{"compound": "MgCo3O4", "space_group": "Pm", "method": "GGA-PBEsol", "average volume per atom [Å^3/atom]": 11.0}
{"compound": "Nb2PtPdSi2 (niobium platinum palladium silicide)", "space_group": "Pmn21, no. 31", "system": "under biaxial strain of +3% in the (001) plane", "method": "PET-OMat-S (machine-learned potential)", "average volume per atom [Å^3/atom]": 15.9}
{"compound": "NiAs-type CrSb", "method": "MS2", "density of states within about 0.4 eV of the Fermi energy [states/eV per atom]": 0.509, "spin polarization near the Fermi level [%]": 37.13, "maximum spin magnetic moment on a single atom [Bohr magnetons]": 2.979, "experiment": "ordered moment 2.7 μB (for Cr, 298 K, neutron diffraction)"}
{"compound": "ordered Mg0.5Zn0.5O", "space_group": "Pmc21, no. 26", "system": "under uniaxial strain of +1.6% in the [100] direction, other dimensions fixed", "method": "GGA-PBEsol", "hole effective mass mh* harmonically averaged over directions [m_0]": 1.019, "E_strained − E_unstrained [meV atom⁻¹]": 1.743, "σ (uniaxial, tension positive) [GPa]": 3.154}
{"compound": "AsAuSi", "space_group": "F-43m, no. 216", "system": "in the unit cell of NiSiAs", "method": "GGA-PBEsol", "lowest optical phonon frequency at Γ (imaginary shown as negative) [1/cm]": 245.2}
{"compound": "intermetallic Co3Sn2", "space_group": "R-3m, no. 166", "system": "under biaxial strain of +4.5% in the (0001) plane", "method": "SevenNet-0 (machine-learned potential)", "average volume per atom [Å^3/atom]": 16.2}
{"compound": "intermetallic MnNi2Cu2", "space_group": "I4/mmm, no. 139", "method": "GGA-PBE", "density of states within about 0.2 eV of the Fermi energy [states/eV per atom]": 1.152, "spin polarization near the Fermi level [%]": -49.14, "maximum spin magnetic moment on a single atom [Bohr magnetons]": 2.820}
{"compound": "HgCdSeTe", "space_group": "R3m", "method": "rSCAN", "average volume per atom [Å^3/atom]": 32.2}
{"compound": "ordered Zr0.25Ti0.75Si2", "space_group": "C222, no. 21", "system": "under uniaxial strain of +2% in the [100] direction, other dimensions fixed", "method": "GGA-PBEsol", "density of states within about 0.4 eV of the Fermi energy [states/eV per atom]": 0.351, "E_strained − E_unstrained [meV atom⁻¹]": 5.163, "σ (uniaxial, tension positive) [GPa]": 5.985}
{"compound": "graphite (C)", "space_group": "P63/mmc", "system": "-1.6% biaxial strain in the (0001) plane", "method": "LDA", "lowest optical phonon frequency at Γ (imaginary shown as negative) [1/cm]": 46.83}
{"compound": "HfSnS4 (hafnium tin sulfide)", "system": "sheet", "method": "LDA (VWN)", "calculated min. direct gap [eV]": 0.853}
{"compound": "intermetallic NiAl2", "space_group": "Immm, no. 71", "method": "GGA-PBE", "density of states within about 0.2 eV of the Fermi energy [states/eV per atom]": 0.271, "mean magnitude of the group velocity on the Fermi surface [10⁵ m/s]": 7.719}